First-principles data

[HSE06] cubic ordered BaTe0.25Se0.75 (Im-3m): density ρ = 5.760 g cm⁻³, average nearest-neighbor distance = 3.497 Å, length of lattice vector a = 8.077 Å, average distance between Te and its 8 nearest neighbours = 3.497 Å, average distance between Se and its 8 nearest neighbours = 3.497 Å
[PBEsol] orthorhombic As2In3P (Imm2), (100) face, slab thickness = 4.3 Å: specific surface energy = 0.49 J/m^2
[mBEEF] orthorhombic dicalcium cuprate (Ca2CuO3) (Immm): density of states N(E) averaged over approximately E_F ± 0.4 eV = 0.123 states/eV per atom
[r2SCAN] tetragonal Bi2Ca4Sb (I-42d), neutral antimony on the bismuth site (SbBi), vs. pure elements, 28 atoms/cell: formation energy = -0.36 eV